formula, system, theory, remark, result
N on O's site near the interface of amorphous SiO₂ on amorphous InGaZnO₄ (model 2), 1.5 Å into the amorphous InGaZnO4 from interface 1, TASK, one site in one model; a metastable level in HSE06; the defect moves or rebonds away from this site; an unsure charge correction; the same calculation in HSE06 missed its lab check, "Et − Ev (+3/+2), a-InGaZnO₄ 1.06 eV"
defect complex V_Al + 2 H near the heterointerface of an amorphous Al₂O₃ film on amorphous InGaZnO₄, 1.8 Å into the amorphous Al2O3 from interface 1, HSE06, one site in one model; the glass itself may hold the carrier; this method missed its lab check, "Et − Ev (+1/0), a-InGaZnO₄ 0.70 eV; Et − Ev (0/-1), a-InGaZnO₄ 0.82 eV"
defect complex of an oxygen vacancy and an added chlorine atom near the a-HfO₂/a-InGaZnO₄ heterointerface, 5.7 Å into the amorphous HfO2 from interface 1, TASK, one site in one model; a metastable level in HSE06; the defect moves or rebonds away from this site; includes a wider rearrangement of the stack; the same calculation in HSE06 missed its lab check, "Et − Ev (+2/+1), a-InGaZnO₄ 0.36 eV"